Calculated properties

| Formula | Space group | Case | Method | Remark | Result |
|---|---|---|---|---|---|
| crystalline borazine (BNH₂) | - | P = 1 GPa | r2SCAN+D3(BJ) | - | hole effective mass (harmonic mean over directions) 5.707 m_e |
| monoclinic potassium niobium sulfide (K₃Nb₂S₁₁) | C2/c | - | mTASK | doubtful | hole effective mass (harmonic mean over directions) 8.700 m_e |
| monoclinic barium arsenide (BaAs₃) | P2₁/c | - | HSE06 | doubtful | hole effective mass (harmonic mean over directions) 0.907 m_e |
| trigonal ZnMg₅Se₃Te₃ | P3m1 | +0.75% equibiaxial strain in (112̄0) | HLE17 | - | hole effective mass (harmonic mean over directions) 0.600 m_e |
| monoclinic WLi₈Se₃O₁₆ | P2 | - | PBEsol | doubtful | hole effective mass (harmonic mean over directions) 3.790 m_e |
| triclinic C₅H₆N₂O₅ | P1̄ | - | r2SCAN+D3(BJ)-ATM | - | hole effective mass (harmonic mean over directions) 2.249 m_e |
| monoclinic strontium lead telluride (SrPb₅Te₆) | C2/m | - | r2SCAN | - | hole effective mass (harmonic mean over directions) 0.198 m_e |
| cubic rubidium palladium hydride (Rb₂PdH₆) | Fm3̄m | - | PBEsol | - | hole effective mass (harmonic mean over directions) 3.538 m_e |
| rhombohedral strontium nickel hydride (SrNiH₆) | R3̄m | - | WC | - | hole effective mass (harmonic mean over directions) 0.462 m_e |
| triclinic C₃₂H₂₆P₂O₄ | P1̄ | - | r2SCAN+D3(BJ) | doubtful | hole effective mass (harmonic mean over directions) 7.312 m_e |
| CsCl-type BaO | Pm-3m | - | mTASK | - | hole effective mass (harmonic mean over directions) 1.001 m_e |
| PtS | P42/mmc | -1.5% biaxial strain in the (001) plane | r2SCAN | - | hole effective mass (harmonic mean over directions) 0.399 m_e; elastic strain energy 4.638 meV atom⁻¹; direction-averaged in-plane stress σip (positive for tension) -2.621 GPa |
| C2N2O6Se2 | C2/c | - | r2SCAN+D3(BJ)-ATM | - | hole effective mass (harmonic mean over directions) 3.556 m_e |
| pyrite-type SiN₂ | - | +2.4% axial strain along [001] at fixed cross-section | mBEEF | doubtful | hole effective mass (harmonic mean over directions) 0.698 m_e |
| MgZn3Se3Te | R3m | - | r2SCAN | - | hole effective mass (harmonic mean over directions) 0.312 m_e |
| monoclinic ordered In₀.₁Ga₀.₁Al₀.₈As₀.₄P₀.₆ | Pm | - | PBEsol | - | hole effective mass (harmonic mean over directions) 0.272 m_e; isotropic shear modulus μ (Hill approximation) 42.16 GPa; modulus of elasticity (Hill average) 107.3 GPa; median energy of optical excitations 4.406 eV; VRH Poisson's ratio 0.272 |
| monoclinic NaNCO | Cm | - | r2SCAN+rVV10 | doubtful | hole effective mass (harmonic mean over directions) 2.484 m_e |
| hexagonal zinc metatitanate | - | +1% axial strain in the [0001] direction | r2SCAN | - | hole effective mass (harmonic mean over directions) 1.427 m_e; elastic strain energy 0.657 meV atom⁻¹; applied uniaxial stress (σ > 0 for tension) 2.158 GPa |
| rhombohedral sodium lithium rhodium sulfide (NaLi₂Rh₃S₆) | R3̄ | - | GLLB-SC | - | hole effective mass (harmonic mean over directions) 1.448 m_e |
| PbFCl-type BaFBr | - | - | WC | - | hole effective mass (harmonic mean over directions) 1.058 m_e |
| rhombohedral Cd₂HgS₂Se | R3m | - | vdW-DF-cx | doubtful: the gap is so narrow that the bands may be inverted | hole effective mass (harmonic mean over directions) 0.091 m_e |
| monoclinic SiO₂ (silica) | P2₁/c | - | SG4 | doubtful | hole effective mass (harmonic mean over directions) 2.806 m_e |
| ScIn3S6 | R-3 | - | PBEsol | - | hole effective mass (harmonic mean over directions) 0.877 m_e |
| RbScGaF7 | Immm | - | PBEsol | doubtful | hole effective mass (harmonic mean over directions) 4.772 m_e |